Task: estimate the rev-vdW-DF2 result for Ru(acac)3 adsorbed on Ru(0001) precovered with 3.1 C2H5 per nm² (1.59 nm² cell, acac: acetylacetonate).
Answer: internal C-H bond length of the adsorbate 1.15 angstrom

Q: What does rev-vdW-DF2 give for CH3OH on the methylcyclopentadienyl-modified Ir(111) slab (initial MeCp surface density 1.9 per nm²) (slab area 1.61 × 10⁻¹⁴ cm² per cell)?
A: The internal C-H bond length of the adsorbate is 1.10 angstrom, the internal C-O bond length of the adsorbate is 1.43 angstrom and the internal O-H bond length of the adsorbate is 0.99 angstrom.